First-principles data

clinoenstatite (MgSiO3) (P21/c) | PBE | d_min(Mg–any atom): 2.005 Å